{"formula": "Sr2Ni2BN3", "sg": "P4/mmm", "xc": "r2SCAN", "remark": "the magnetic order is undecided", "magnetization M [Bohr magnetons per atom]": 0.2}
{"formula": "Fe3Pd4", "sg": "C2/m", "xc": "r2SCAN", "modulus of elasticity in shear [GPa]": 50, "modulus of elasticity [GPa]": 137}
{"formula": "Li2TeO4", "sg": "R-3c", "xc": "r2SCAN", "calculated Eg^dir [eV]": 2.41}
{"formula": "TcGa31Sn8Sb16Te7I", "sg": "Cm", "xc": "HSE06", "calculated band gap [eV]": 0.6}
{"formula": "Nd5Al3Ti3O18", "sg": "C2/m", "xc": "HSE06", "ΔEf [eV/atom]": -3.4}
{"formula": "Zr2MoCN", "sg": "Pmma", "case": "(001) surface", "xc": "r2SCAN", "r²SCAN adsorption energy of H [eV]": -0.10}
{"formula": "zincblende beryllium polonide", "sg": "F-43m", "xc": "r2SCAN+rVV10", "atomic volume [Å^3/atom]": 25}
{"formula": "Mg4CdTe5", "sg": "P3m1", "xc": "HSE06", "calculated band gap [eV]": 2.5}
{"formula": "Li6SrPb2O6", "sg": "R-3", "xc": "r2SCAN", "density ρ [g cm⁻³]": 5.72, "E_hull (compound itself excluded from the hull) [meV/atom]": 94, "cohesive energy (E_coh) [eV/atom]": 4.09}
{"formula": "(10-1) Ca2HgGa surface", "sg": "P21/m", "xc": "r2SCAN", "r²SCAN adsorption energy of H [eV]": -0.30}
{"formula": "HoHI2", "sg": "P63/mmc", "xc": "r2SCAN+rVV10", "modulus of elasticity in shear [GPa]": 17, "modulus of elasticity [GPa]": 42}
{"formula": "calcium metaborate(II)", "xc": "HSE06", "calculated band gap [eV]": 7.9}